Q: What does r2SCAN+rVV10 give for a-(HfO2)0.53(BaO)0.35(ZrO2)0.12 (remark: a learned potential made the glass; this method failed its lab check; its conductivities tend to be low)?
A: The Allen-Feldman thermal conductivity (100 K) is 0.330 W/(m K), the Allen-Feldman thermal conductivity (150 K) is 0.429 W/(m K), the Allen-Feldman thermal conductivity (200 K) is 0.502 W/(m K), the Allen-Feldman thermal conductivity (250 K) is 0.554 W/(m K), the Allen-Feldman thermal conductivity (400 K) is 0.635 W/(m K) and the Allen-Feldman thermal conductivity (500 K) is 0.659 W/(m K).